Q: What does optPBE-vdW give for monoclinic ordered Cu₂Zn₀.₅Hg₀.₅SnSe₃Te (space group Cm, monoclinic) (-3% [010] uniaxial strain)?
A: The volume is 26.3 A^3/atom.

Task: estimate the r²SCAN result for monoclinic MgRh₆Pt (space group C2/m, monoclinic) (pressurized to 2.5 GPa).
Answer: average DOS within approximately ±0.2 eV of the Fermi level 1.098 states/eV per atom

Task: estimate the GGA-PBEsol result for cubic PtFe₁₅ (space group Pm3̄m, cubic).
Answer: average DOS within approximately ±0.4 eV of the Fermi level 0.904 states/eV per atom, spin polarization ratio near the Fermi energy 17.50 % and max. atomic spin moment m_s 2.399 μB

Task: estimate the PBEsol+SOC result for orthorhombic PuCoC₂ (space group Amm2, orthorhombic) (+2.25% biaxial (001) strain at constant perpendicular cell length).
Answer: average DOS within approximately ±0.2 eV of the Fermi level 1.460 states/eV per atom, max. atomic spin moment m_s 4.375 μB and largest magnitude of the atomic orbital moment μ_L 2.583 μB

Task: estimate the optB88-vdW result for 2H-NbSe₂ (+3% [11̄00] uniaxial strain).
Answer: average DOS within approximately ±0.2 eV of the Fermi level 1.010 states/eV per atom, E_strain 7.263 meV atom⁻¹ and tension-positive uniaxial stress 3.429 GPa

Q: What does r²SCAN give for Ni2Ag2In5Bi (space group P3m1) (-3% biaxial strain in the (0001) plane)?
A: The volume is 21.0 A^3/atom.

Task: estimate the GGA-PBEsol result for monoclinic GdNbSe₄ (space group C2/c, monoclinic).
Answer: net magnetization 1.17 μB/atom

Q: What does GGA-PBEsol give for tetragonal Rb₂CaMgAs₂ (space group P4̄m2, tetragonal)?
A: The C33 is 37.56 GPa, the C44 is 9.76 GPa, the Poisson's ratio (Hill) is 0.255, the longitudinal wave speed c_L in a polycrystal is 3.585 km s⁻¹, the S-wave velocity of the polycrystalline material is 2.055 km s⁻¹ and the θ_D^el is 216.6 K.

Task: estimate the rMS-RPBEl result for Sc3SnC2 (space group P63/mmc).
Answer: average DOS within approximately ±0.4 eV of the Fermi level 0.552 states/eV per atom

Q: What does r²SCAN give for Co4CuIn3 (space group P3m1)?
A: The average DOS within approximately ±0.2 eV of the Fermi level is 0.480 states/eV per atom, the spin polarization ratio near the Fermi energy is -30.52 % and the max. atomic spin moment m_s is 1.987 μB.

Task: estimate the HSE result for monoclinic BeSn₂HgSe₄ (space group P2/m, monoclinic).
Answer: average DOS within approximately ±0.2 eV of the Fermi level 0.136 states/eV per atom

Task: estimate the rev-vdW-DF2 result for monoclinic SbTeSe₄ (space group C2, monoclinic).
Answer: volume 26.9 A^3/atom